First-principles data

- Fe3NbTa2 (P4/mmm, No. 123): r²SCAN mean imaginary part of the interband dielectric function from 800 to 2500 nm 30
- Ga4Mg2Y (C2/c, No. 15): r²SCAN mean imaginary part of the interband dielectric function from 800 to 2500 nm 38
- Ca3Sn2N2 (I4/mmm): r²SCAN mean imaginary part of the interband dielectric function from 800 to 2500 nm 14
- DyPtGe2 (Immm): r²SCAN mean imaginary part of the interband dielectric function from 800 to 2500 nm 22
- La2Am (R-3m): r²SCAN mean imaginary part of the interband dielectric function from 800 to 2500 nm 44
- InAu6Cu (Amm2, No. 38): r²SCAN mean imaginary part of the interband dielectric function from 800 to 2500 nm 25
- IrYO5 (C2/c, No. 15): r²SCAN mean imaginary part of the interband dielectric function from 800 to 2500 nm 3.5
- Pd6La2Si (P-3m1, No. 164): r²SCAN mean imaginary part of the interband dielectric function from 800 to 2500 nm 24